Calculations on Sr2CaAl2Ge2 (Immm) with DFT (r2SCAN) yield an interband imaginary permittivity ε″ at 0.5 eV of 4.2, an interband imaginary permittivity ε″ at 0.75 eV of 5.1, an interband imaginary permittivity ε″ at 1 eV of 7.9, an interband imaginary permittivity ε″ at 1.25 eV of 10, an interband imaginary permittivity ε″ at 1.5 eV of 8.3 and an interband imaginary permittivity ε″ at 2 eV of 15.

With DFT (r2SCAN), we obtain for LaRh3SnB (Cmcm) a computed E_gap of 0.00 eV.

With DFT (r2SCAN), we obtain for RbPmMo2O8 (P-3m1) an E_f of -2.57 eV/atom.

With r2SCAN+rVV10, we obtain for KLuGeSe3 (P21/m) a K 3p orbital occupancy per atom of 6.0, a mean energy of the filled potassium 3p states measured from the valence band edge of -14.03 eV, a Lu 5d orbital occupancy per atom of 1.9, a Lu 4f orbital occupancy per atom of 14, a mean energy of the filled lutetium 4f states measured from the valence band edge of -4.55 eV and a Ge 4s orbital occupancy per atom of 1.7.

Calculations on La4MgCo (C2/c) with DFT (r2SCAN) yield an average Bader charge of La of 0.54 e, an average Bader charge of Mg of -0.76 e and an average Bader charge of Co of -1.40 e.

With DFT (r2SCAN), we obtain for Pd2HfGa (P63/mmc) a partial DOS of Pd 4d states at EF per eV and Pd atom of 0.16, a partial DOS of Hf 5d states at EF per eV and Hf atom of 0.89, a partial DOS of Ga 4s states at EF per eV and Ga atom of 0.027 and a partial DOS of Ga 4p states at EF per eV and Ga atom of 0.63.

With r2SCAN+rVV10, we obtain for Ba6AuSe2I3 (C2/m) a D(EF) of 0.33 per eV per atom.

With DFT (r2SCAN), we obtain for AgH3C5O3S (P-1) a computed E_gap of 2.80 eV.

With r2SCAN+rVV10, we obtain for SmPSe4 (P-1) an electron effective mass m* of 0.83 m_0.

With hybrid DFT (HSE06), we obtain for Eu3(BO3)2 (C2/c) a computed E_gap of 2.36 eV.

With DFT (r2SCAN), we obtain for YZr2Sn (Cmcm) a NN Zr–Zr separation of 3.11 angstrom, a Zr–Sn nearest-neighbor distance of 3.15 angstrom and an Y–Sn nearest-neighbor distance of 3.17 angstrom.

Calculations on BiIn2Se4 (Imma) with r2SCAN+rVV10 yield a 400–700 nm absorption cross section per volume of a sphere in water in the small-particle limit of 6.4 μm²/μm³ and a 700–1350 nm absorption cross section per volume of a sphere in water in the small-particle limit of 6.3 μm²/μm³.

Calculations on DyNiZn (P-62m) with DFT (r2SCAN) (remark: metallic, and in good metals electrons carry most of the heat) yield a ratio of bulk modulus to shear modulus of 2.96, a speed of sound (longitudinal) of 3.91 km s⁻¹, a sound velocity vT (shear mode) of 1.89 km s⁻¹, an average sound velocity of 2.12 km s⁻¹, a ΘD of 244 K and a minimum lattice thermal conductivity κ_min of 0.64 W/(m K).

With DFT (r2SCAN), we obtain for Ca2Rh4Sn3Ge (P-4m2) a cell volume per atom of 20.5 Å^3/atom.

Calculations on Li4MnV3O8 (C2/m) with r2SCAN+U shifted to the HSE06 gap yield a long-wavelength limit of the optical refractive index n∞ of 2.12, an ε∞ of 4.49, a 589 nm refractive index of 2.24, a Δn (long-wavelength limit) of 0.388, a birefringence at 589 nm of 0.557 and an optical absorption edge at 1 μm⁻¹ (direct transitions only) of 2.78 eV.

With r2SCAN shifted to the HSE06 gap, we obtain for Ba2Y(BO3)2Cl (P21/m) an optical absorption edge at 1 μm⁻¹ (direct transitions only) of 6.38 eV, a computed absorption threshold measured from the band-gap energy of 0.57 eV, an optical absorption edge at 10 μm⁻¹ (direct transitions only) of 7.33 eV, a direct absorption coefficient at 589 nm of 0.00 per μm and an ideal solar conversion efficiency of a 0.5 micron thick PV cell without phonon-assisted absorption of 0.0 %.

Calculations on LiCo2O4 (C2/c) with r2SCAN+U shifted to the HSE06 gap yield a computed absorption threshold measured from the band-gap energy of 0.11 eV, an optical absorption edge at 10 μm⁻¹ (direct transitions only) of 2.83 eV, a direct absorption coefficient at 589 nm of 0.00 per μm and an ideal solar conversion efficiency of a 0.5 micron thick PV cell without phonon-assisted absorption of 9.0 %.

Calculations on MgPd4Ga2 (Cc) with DFT (r2SCAN) yield a main component Vzz of the EFG tensor at Mg of -0.86 ×10²¹ V/m², an asymmetry parameter of the electric field gradient at Mg of 0.41, an absolute value of the nuclear quadrupole coupling constant of magnesium of 4.13 MHz and a highest-frequency Mg NQR line of 1.20 MHz.

Calculations on HfTi2PdN (P4/mmm) with DFT (r2SCAN) yield a D(EF) of 0.47 per eV per atom.

Calculations on Cu2HfTe3 (C2/m) with DFT (r2SCAN) yield a bulk modulus K of 46 GPa.

With DFT (r2SCAN), we obtain for LaInGa2 (P4/mmm) an average QTAIM atomic volume of La of 22.5 Å3, an average QTAIM atomic volume of In of 25.4 Å3 and an average QTAIM atomic volume of Ga of 23.5 Å3.

With r2SCAN+U+rVV10, we obtain for RbLiMnI4 (I-4) an average QTAIM atomic volume of Rb of 29.5 Å3, an average QTAIM atomic volume of Li of 4.0 Å3, an average QTAIM atomic volume of Mn of 18.1 Å3 and an average QTAIM atomic volume of I of 55.6 Å3.

With DFT (r2SCAN), we obtain for La3YGe2C (Immm) a D(EF) of 0.16 per eV per atom.

Calculations on Na3GdCl6 (R3) with r2SCAN+rVV10 yield an average Bader charge of Na of 0.89 e, an average Bader charge of Gd of 2.11 e and an average Bader charge of Cl of -0.79 e.